DFT results

formula  symmetry  method  result
RbTlF2  #26  r2SCAN shifted to the HSE06 gap  refractive index na at 589 nm 1.81; real part of the refractive index for E ∥ b at 589 nm 1.81; refractive index nc at 589 nm 1.77
BaCaZn  #107  r2SCAN  bare plasma frequency ωpl 3.25 eV; rms Fermi velocity ⟨v_F²⟩^(1/2) 4.68 ×10⁵ m/s; resistivity–mean free path product (ρλ) 23.6 ×10⁻¹⁶ Ω m²; ωp,min 2.87 eV; ħω_p (max) 3.42 eV; resistivity scaling figure of merit ρλ for the best axis 20.9 ×10⁻¹⁶ Ω m²
Ca2Sc2Sb2P  I4/mmm  r2SCAN+rVV10  mean Ca Bader volume 16.2 Å^3; mean Sc Bader volume 12.0 Å^3; mean Sb Bader volume 52.6 Å^3; mean P Bader volume 27.3 Å^3
Pt6CuZn5  #71  r2SCAN  nearest-neighbour bond length d(Pt–Zn) 2.63 Å; nearest-neighbour bond length d(Pt–Cu) 2.66 Å